Computed values

## amorphous ternary oxide containing indium and zinc in a mole ratio of 2 to 1, In atom (bonded to 6 O; 3.22 Å from the defect) at interstitial H (charge -1; as H on metal; nearest metals Zn at 1.7 Å, In at 2.0 Å, Zn at 2.7 Å, In at 2.8 Å and In at 3.2 Å)
r²SCAN results
remark: not checked against measurements; a learned potential made the glass; usually not the lowest form at this charge; without the cell's charged background, about 0.2 eV higher per unit of positive charge; with the core hole its sign may differ
initial-state In 1s core-level binding energy shift relative to the In average in the defect-free film: 0.05 eV
In 1s BE shift (initial state only, same atom, defective minus pristine): 0.09 eV

## amorphous In-Ga-Zn-O (In:Ga:Zn = 1:4:1), In atom (bonded to 5 O; 3.28 Å from the defect) at interstitial H (charge -1; as H on metal; nearest metals Ga at 1.6 Å, Ga at 1.7 Å, Ga at 2.9 Å, Ga at 3.1 Å and Ga at 3.2 Å)
r²SCAN results
remark: not checked against measurements; a learned potential made the glass; usually not the lowest form at this charge; without the cell's charged background, about 0.2 eV higher per unit of positive charge; with the core hole its sign may differ
initial-state In 1s core-level binding energy shift relative to the In average in the defect-free film: 0.34 eV
In 1s BE shift (initial state only, same atom, defective minus pristine): 0.01 eV